Formula  Space group  Case  Functional  Remark  Result
tungsten carbide (WC)  #187  Ru solute, chemical potentials bounded by the elemental phases or spontaneous vacancy formation, competing compounds not considered  PBEsol on r2SCAN geometries  the same calculation in r2SCAN missed its lab check  equilibrium activation energy of diffusion by W vacancies, from its most stable site (W-rich) 10.68 eV; equilibrium activation energy of diffusion by W vacancies, from its most stable site (C-rich) 10.19 eV
tungsten carbide (W2C)  #162  Cu solute, chemical potentials bounded by the elemental phases or spontaneous vacancy formation, competing compounds not considered  r2SCAN meta-GGA  this method missed its lab check  equilibrium activation energy of diffusion by W vacancies, from its most stable site (W-rich) 4.11 eV; equilibrium activation energy of diffusion by W vacancies, from its most stable site (C-rich) 4.07 eV
tungsten silicide (WSi2)  #139  Cu solute, chemical potentials bounded by the elemental phases or spontaneous vacancy formation, competing compounds not considered  optB86b-vdW on r2SCAN geometries  the same calculation in r2SCAN missed its lab check; may not be converged with the cell's size; this route is in doubt  equilibrium activation energy of diffusion by W vacancies, from its most stable site (W-rich) 11.38 eV; equilibrium activation energy of diffusion by Si vacancies, from its most stable site (W-rich) 2.52 eV; equilibrium activation energy of diffusion by W vacancies, from its most stable site (Si-rich) 9.08 eV; equilibrium activation energy of diffusion by Si vacancies, from its most stable site (Si-rich) 2.98 eV